Sn2Cd3Se2Te3 (C2/m) by PBEsol => mean distance from the Cd site to its 6 nearest neighbours 2.943 Å
Pb5Cd3O8 (Cm) by HSE06 => mean distance from the Cd site to its 6 nearest neighbours 2.601 Å